compound & symmetry & theory & volume per atom [Å³ per atom] \\
\hline
SrCaSSe & R3m & TM & 26.5 \\